Calculated properties

amorphous Si3N4 with 4.3 NH2 and 4.3 NH per nm², etch step (*N)Si(OH)3 + H2O(g) → *NH + Si(OH)4(g) (H2O breaking the last Si-N back bond; once the site has reacted with 2 H2O), at the Si that starts bonded to O at 1.62, O at 1.64, O at 1.64 and N at 1.75 Å, whose 1.75 Å bond breaks, 1.16 nm² cell / r2SCAN+rVV10 (remark: one patch of a glass that a learned potential made; one site of one small amorphous model; the surface is metastable, as it has a lower form) / highest occupied level of the slab (before the step, relative to vacuum): -5.31 eV / lowest unoccupied level of the slab (before the step, relative to vacuum): -1.26 eV / change in the cell's outward dipole (at the transition state, from the surface before the step): 0.16 e Å / Hirshfeld charge of the reacting Si atom (at the transition state): 0.50 e
Si(111) with top-site H termination (one H per top Si atom) and 0.9 Cl per nm² substituted for H, surface unit cell of 1.15 nm² / r2SCAN+rVV10 (remark: this method missed its lab check on level shifts) / highest occupied level of the slab (relative to vacuum): -5.13 eV / lowest unoccupied level of the slab (relative to vacuum): -3.84 eV